Compound	Symmetry	Case	Theory	Result	expt.
CsMn2As2	I4/mmm	-	r²SCAN	maximum magnetic moment on an individual atom 3.79 μB; μ_0M_s 0.00 T; Fermi-level spin polarization magnitude 0.0 %; FM stabilisation energy against the most favourable competing order -178.3 meV per magnetic atom	-
FO₅SbW	Cc	-	r²SCAN	formation enthalpy -2.01 eV per atom	-
MgSnAsP	I212121	-	HSE06	theoretical bandgap 1.66 eV	-
Cl₇Mn₂Mo	C2	-	r2SCAN+rVV10	mean atomic volume 22.5 Å³ per atom	-
NaCdSb	Pnma	-	r²SCAN	incompressibility 36 GPa	-
GdLu₃S₆	P2₁/m	-	r2SCAN+rVV10	mass density 6.63 g/cm3; decomposition energy ΔEd (compound minus competing phases) -7 meV atom⁻¹; atomisation energy per atom 6.01 eV per atom	-
antifluorite dilithium telluride	-	-	r²SCAN	shear modulus G 20 GPa; modulus of elasticity in tension 48 GPa	-
MnO₅Sr₄	C2/m	-	r2SCAN+U	theoretical bandgap 2.34 eV	-
GaSb₂Sm	C222₁	-	r²SCAN	mean atomic volume 31.6 Å³ per atom	-
Fe3Cr8S16	P-4m2	double counting: fixed, kelvin: 300	PBEsol+DMFT at 300 K with a fixed double counting	magnetic-ion share of the DMFT DOS at the gap edge where that share is smaller (0 if gapless or if a wide band sets the gap) 0.0 %	-
BCePt₂	P6₂22	-	PBE	maximum magnetic moment on an individual atom 0.74 μB; μ_0M_s 0.14 T; Fermi-level spin polarization magnitude 73 %; FM stabilisation energy against the most favourable competing order 6 meV per magnetic atom	-
Sr2GaTaO6	R-3	-	HSE06	theoretical smallest direct band-gap energy Eg,dir 5.75 eV	-
O₁₃Pb₃Tc₂W₂	P1	-	r²SCAN	magnetization M 0.00 μB/atom	-
Al₄BiSe₅	P1	-	r2SCAN+rVV10	mean atomic volume 25.7 Å³ per atom	-
BaClN₃	P2₁/m	-	HSE06	mean atomic volume 19.7 Å³ per atom	-
Mn2BeSi3	P4mm	-	r²SCAN	mass density 5.34 g/cm3; atomisation energy per atom 4.32 eV per atom	-
FLaN	C2/m	-	r2SCAN+rVV10	formation enthalpy -2.66 eV per atom	-
GdRh₂S	P4mm	-	r²SCAN	formation enthalpy -1.01 eV per atom	-
CoMnSe2	P-4m2	-	r2SCAN+rVV10	theoretical bandgap 1.00 eV	-
MnFe2O4	I-42d	-	r2SCAN+U, by a search for non-collinear orders	net moment μ_net with unconstrained spin directions 1.93 μB per formula unit	-
Al₃SbSe₄	P2₁/m	-	r2SCAN+rVV10	mass density 4.02 g/cm3; atomisation energy per atom 3.92 eV per atom	-
CdMg₅S₆	P31m	-	r2SCANh	magnetization M 0.00 μB/atom	-
N₄V₅Zr₃	Pmm2	ISPIN = 1	PBE	incompressibility 214 GPa	-
Cu₂GeK₂S₄	I222	-	HSE06	theoretical bandgap 2.22 eV	Cu2GeK2S4 (monoclinic): band gap = 2.3 eV (single crystal)